{"compound": "Ba3Pd3Zn3CdSi2", "space_group": "Cm", "method": "DFT-PBEsol", "density of states within about 0.4 eV of the Fermi level [states/eV per atom]": 0.570}
{"compound": "4H(a)-TaSe2", "system": "biaxial ε∥ = -1%, (0001) plane", "method": "DFT-r2SCAN", "density of states within about 0.4 eV of the Fermi level [states/eV per atom]": 0.624}
{"compound": "Zr3N2S", "space_group": "P63/mmc", "method": "DFT-HSE06", "density of states within about 0.4 eV of the Fermi level [states/eV per atom]": 0.229}
{"compound": "ordered ZrIn0.5Al0.5", "space_group": "P4/mmm", "method": "MS-B86bl", "density of states within about 0.4 eV of the Fermi level [states/eV per atom]": 0.651}